First-principles data

fluorinated anatase TiO2(101) slab with F densities of 5.2 nm⁻² (terminal) and 5.2 nm⁻² (bridging), Mo atom (in Cl2MoO2; bonded to 2 O and 2 Cl, and to 2 F of the surface) of reacted MoO2Cl2 (turned into Cl2FMoO2 (with F from the slab, on F and Ti)), θ = 0.86 nm⁻² by r2SCAN ΔSCF on r2SCAN+rVV10 geometries (remark: not checked against measurements; other products may be lower; less sure, as electrons probably drifted into a level that the hole pulls down; less sure for a transition metal in a compound) -> Mo 3d5/2 binding energy shift with respect to Mo bound to 2 O and 2 Cl atoms in gaseous MoO2Cl2 0.33 eV, ΔBE_final(Mo 3d5/2) (screening term, vs Mo bonded to 2 O and 2 Cl in gas-phase MoO2Cl2) -1.80 eV
uncovered (111) face of silver, Mo atom (in Cl4Mo; bonded to 4 Cl, and to 2 Ag of the surface) of the adsorbed product of the step MoCl5 → MoCl4* + Cl*, θ = 0.87 nm⁻² by r2SCAN ΔSCF on r2SCAN+rVV10 geometries (remark: not checked against measurements; may be in another magnetic state; the product may have lower forms; less sure for a transition metal in a compound) -> Mo 3d5/2 core-level shift vs. Mo bonded to 6 C in gaseous molybdenum hexacarbonyl (adsorbate-free surface work function added) -3.95 eV, initial-state part of the Mo 3d5/2 shift (relative to Mo bonded to 6 C in gaseous hexacarbonylmolybdenum, after adding the adsorbate-free surface's work function) 1.16 eV, final-state (screening) part of the Mo 3d5/2 shift (relative to Mo bonded to 6 C in gaseous hexacarbonylmolybdenum, after adding the adsorbate-free surface's work function) -5.11 eV